At the r2SCAN level, Rh3W in P6_3/mmc (T = 300 K) shows a size of cubic forces relative to harmonic forces in per cent for classical thermal motion of 14, a percent of heat-carrying phonon scattering due to four-phonon processes of 10 and a wave-like tunneling share of κ_L in percent of 2.
At the r2SCAN level, CuYSrSe2S in Cmcm (T = 300 K) shows a size of cubic forces relative to harmonic forces in per cent for classical thermal motion of 20, a percent of heat-carrying phonon scattering due to four-phonon processes of 13 and a wave-like tunneling share of κ_L in percent of 7.
According to r2SCAN+U, NbCrF6 in P-1 (T = 300 K) has a size of cubic forces relative to harmonic forces in per cent for classical thermal motion of 22, a percent of heat-carrying phonon scattering due to four-phonon processes of 25 and a wave-like tunneling share of κ_L in percent of 15.
At the r2SCAN level, CuAgBa4O6 in Cmcm (T = 600 K) shows a size of cubic forces relative to harmonic forces in per cent for classical thermal motion of 27, a percent of heat-carrying phonon scattering due to four-phonon processes of 11 and a wave-like tunneling share of κ_L in percent of 21.